Simulation summary

| Compound | Symmetry | Case | Theory | Work function Φ [eV] |
|---|---|---|---|---|
| AlCr₂VB₄(010) surface | Pmmm, no. 47 | terminated by AlB₄ over VCr₂ | r2SCAN | 4.94 |
| GaVMn₂(111) surface | Fm3̄m, no. 225 | terminated by a half-occupied layer of Mn over Ga | r2SCAN | 3.68 |
| Ru₃W(101̄1) surface | P6₃/mmc, no. 194 | terminated by 2 Ru over WRu | r2SCAN | 4.44 |
| AgCu₇(110) surface | Fm3̄m, no. 225 | terminated by a half-occupied layer of Cu over Cu₃Ag | r2SCAN | 4.48 |
| Sn₂Lu(021) surface | Cmcm, no. 63 | terminated by Sn over Sn and Lu | r2SCAN | 4.38 |
| B31 manganese monophosphide(100) surface | - | terminated by P over 2 Mn | r2SCAN | 5.09 |
| CaNiGa2 | Cmcm | (100) surface, ending in CaNiGa2 over CaNiGa2 | r2SCAN | 4.14 |
| Cu₃Pd₂Sr(101̄0) surface | P6/mmm, no. 191 | terminated by SrCu over Pd | r2SCAN | 2.73 |
| InSr₃O(110) surface | Pm3̄m, no. 221 | terminated by 0.5 Sr (out of 2 Sr) over SrInO | r2SCAN+rVV10 | 2.92 |
| MgYb₂Si₂(110) surface | P4/mbm, no. 127 | terminated by a half-occupied layer of Mg over Yb | r2SCAN | 3.46 |
| Fe₄NbTi(111) surface | F4̄3m, no. 216 | terminated by Fe over Nb | r2SCAN | 3.89 |
| HfSiS(001) surface | P4/nmm, no. 129 | terminated by S over Hf | r2SCAN | 4.69 |